First-principles data

Sn-site Ge in free-standing 1T-SnS2 single layer
functional: r2SCAN+rVV10 + spin-orbit coupling
remark: depends on the cell's size; such values missed their lab check
trap level E_t − E_v (0/−): 2.16 eV
trap depth E_c − E_t (0/−): -0.20 eV
ε(0/-1) − E_vac: -4.96 eV

gas-phase reaction MoCp(allyl)(CO)2 + NH3 → MoCp(NH2)(CO)2 + propene
functional: transition-state theory on PBE0-D3(BJ)
remark: not checked against measurements; the barrier from the reactants' complex may be much higher
decadic logarithm of the rate per molecule (s⁻¹) at T = 200 °C with 100 Pa of the co-reactant: -10.0
decadic logarithm of the rate per molecule (s⁻¹) at T = 300 °C with 100 Pa of the co-reactant: -7.8
decadic logarithm of the rate per molecule (s⁻¹) at T = 400 °C with 100 Pa of the co-reactant: -6.3

D022 Al3V, r2SCAN-optimized geometry
functional: PBEsol + Boltzmann transport with a constant relaxation time
remark: the same calculation in r2SCAN missed its lab check on Hall coefficients for a constant mean free path; the mean Hall coefficient's sign depends on the scattering that is assumed
295 K ordinary Hall coeff. (low field, B along a, − for electrons, + for holes): -66.2 ×10⁻¹⁰ m³/C
low-field ordinary Hall coefficient R_H at 295 K for B ∥ c: 4.52 ×10⁻¹⁰ m³/C
directionally averaged low-field Hall coefficient R_0 at T = 295 K: -42.6 ×10⁻¹⁰ m³/C

SiGe (F-43m) at a substitutional B doping level of 7.3×10²⁰ cm⁻³ (Si-site dopant fraction x = 3.12%), ordered alloy phase, periodic dopants in the neutral charge state, undoped r2SCAN lattice vectors, spin-orbit effects omitted
functional: TASK on r2SCAN geometries
remark: the same calculation in HSE06 missed its lab check
computed E_g(charged) − E_g(neutral) for the undoped host with as many holes in jellium: 0.018 eV
optical effective mass for the same hole doping modelled by a uniform neutralising background instead of dopants: 0.294 m0
unscreened plasmon energy of the undoped host at matched hole density in a homogeneous neutralizing background: 1.85 eV

gaseous Rh(hfac)(C2H4)2, name: bis(ethylene)(hexafluoroacetylacetonato)rhodium
functional: ωB97M-V without VV10//ωB97X-D3(BJ)
permanent dipole moment: 2.58 D

the gas-phase dissociative electron attachment e⁻ + AlH(SMe) → Al(SMe) + H⁻
functional: CCSD(T)//ωB97X-D3(BJ)
remark: not checked against measurements
0 K thermochemical limit for the reaction: 1.07 eV

interstitial H near the interface of amorphous Al2O3 on amorphous SiO2, 0.3 Å into the amorphous SiO2 from interface 2, bonded to 1 O at charge +1, bonded to 1 Al at charge -1
functional: HSE06
remark: one site in one model; its depth differs with its charge
net spin magnetic moment in charge state +1: 0.00 μ_B
d(H–O), shortest bond of the H atom, q = +1: 0.972 Å
IAO partial charge on H (charge state +1): 0.45 e

bare Cu(111), reaction [C6H5S]* + HfCl4 → Cl* + [C6H5S]HfCl3 at a full inhibitor layer of benzenethiol (bound by PhSH → C6H5S* + ½ H2; 5.4 per nm²), less one molecule per cell,, 1.48 nm² cell
functional: r2SCAN+rVV10
remark: not checked against measurements; from a constrained structure, not a true saddle; the products lie above the transition state; the top may be a constrained point on the way into the layer
E_TS − E(separated reactants): 0.44 eV

BaZrO3 perovskite, (001)-oriented film under -3% biaxial strain, space group I4/mcm, pseudocubic setting with a ≤ b
functional: PBEsol on r2SCAN+rVV10 geometries
remark: this method missed its lab check
optical dielectric constant ε_opt (E ∥ a): 4.95
optical dielectric constant along the b axis: 4.96
ε_∞ along c: 4.98

amorphous multicomponent oxide with In, Ga and Zn cations in a mole ratio of 2:3:1, Ga atom (bonded to 5 O; 3.18 Å from the defect) at an O vacancy holding one H (charge +1; as H on metal; the missing O was bonded to 1 In and 2 Ga; nearest metals Ga at 2.0 Å, In at 2.0 Å, Ga at 2.4 Å, Ga at 3.5 Å and Zn at 3.5 Å)
functional: HSE06 on r2SCAN geometries
remark: such values missed their lab check; a learned potential made the glass
⁷¹Ga quadrupolar coupling constant C_Q: -21.8 MHz

otherwise hydrogen-terminated Si(001) 2x1 surface with rebonded SB-type steps, reaction SiHCl3(g) → SiCl3* + H* (dissociative adsorption) at two neighbouring rebonded atoms at a step's foot (bare Si and bare Si), 4.73 nm² supercell
functional: transition-state theory on HSE06-D3(BJ)//r2SCAN+rVV10
remark: r2SCAN+rVV10 missed its lab check on barriers
log10 r (r in s⁻¹ per free site), from the gas phase at 1 Torr and 600 °C: 4.4
log10 r (r in s⁻¹ per free site), from the gas phase at 1 Torr and 800 °C: 4.0
log10 r (r in s⁻¹ per free site), from the gas phase at 1 Torr and 1000 °C: 3.8

Si–Si bond oxidation by H2O2 in the presence of HCl in water (SiH(SiH3)2-SiH3 cluster model of Si), 3 additional explicit water molecules, 1 M preassociated etchant, single-step oxidation
functional: ωB97M-V/C-PCM//B3LYP-D4
remark: this method missed its lab check
ΔG of the reactant complex vs. separated reactants (25 °C): 39.1 kJ mol⁻¹
Gibbs energy of the transition state relative to the separated reactants (2 Si-O bonds form, Si-Si breaks, O-O breaks and H transfer, 25 °C): 142.0 kJ/mol
G(product complex) − G(separated reactants) at 25 °C: -458.7 kJ mol⁻¹